Computed values

## VFeCo3B5 (P21/m)
a learned potential, which relaxed it where DFT didn't results
volume after relaxation with a machine-learning potential only: 7.98 Å3/atom
MLIP formation energy of the MLIP-relaxed structure: -0.402 eV/atom
energy above hull (E_hull) from relaxation with only a machine learning interatomic potential: 45 meV atom⁻¹

## Sc2PtSn2 (P4/mbm)
a learned potential, which relaxed it where DFT didn't results
volume after relaxation with a machine-learning potential only: 20.82 Å3/atom
MLIP formation energy of the MLIP-relaxed structure: -0.741 eV/atom
energy above hull (E_hull) from relaxation with only a machine learning interatomic potential: 198 meV atom⁻¹